First-principles data

compound	case	theory	remark	¹⁷O quadrupole coupling constant (C_Q) [MHz]
low-density a-InGaZnO4 model with ρ = 4.75 g·cm⁻³	O atom (bonded to 2 In and 1 Ga; 3.69 Å from the defect) at interstitial H (charge +1; as a hydroxyl; nearest metals In at 2.6 Å, In at 2.6 Å, Zn at 3.7 Å, Zn at 3.7 Å and Zn at 3.8 Å)	LAK on r2SCAN geometries	such values missed their lab check; a learned potential made the glass	5.50
amorphous phase of In-Ga-Zn-O with 1:3:6 cation stoichiometry	O atom (bonded to 1 Ga and 2 Zn; 3.84 Å from the defect) at an O vacancy (charge +2; the missing O was bonded to 1 Ga and 2 Zn; nearest metals Zn at 1.9 Å, Ga at 2.4 Å, Zn at 2.5 Å, Ga at 2.8 Å and Zn at 3.6 Å)	LAK on r2SCAN geometries	such values missed their lab check; a learned potential made the glass	4.24
amorphous phase of In-Ga-Zn-O with 2:1:1 cation stoichiometry	O atom (bonded to 1 In and 3 Zn; to 1 In and 4 Zn without the defect; 3.73 Å from the defect) at an O vacancy (charge +2; the missing O was bonded to 2 In and 1 Ga; nearest metals In at 2.2 Å, Ga at 2.7 Å, Zn at 2.7 Å, In at 2.7 Å and Zn at 3.0 Å)	HSE06 on r2SCAN geometries	such values missed their lab check; a learned potential made the glass	1.97
amorphous phase of In-Ga-Zn-O with 3:1:2 cation stoichiometry	O atom (bonded to 2 Ga and 1 Zn; to 1 In and 2 Ga without the defect; 2.97 Å from the defect) at an O vacancy holding two H (charge +2; as one H on metal and a hydroxyl; the missing O was bonded to 1 In, 1 Ga and 2 Zn; nearest metals Zn at 1.7 Å, Ga at 2.0 Å, Zn at 2.1 Å, In at 3.0 Å and Ga at 3.4 Å)	LAK on r2SCAN geometries	such values missed their lab check; a learned potential made the glass; includes a lasting rearrangement of the glass	4.74